At the r²SCAN level, tetragonal CaPb2Sn [P4/mmm] shows a width of the energy window where the principal components of Re ε differ in sign of 0.00 eV, a CIE 1976 a,b chroma of 2, a CIELAB lightness of 93, a CIELAB a* of 0.00, a b* color value (+ yellow, − blue) of 2 and a lowest of the three principal plasma energies of 4.47 eV.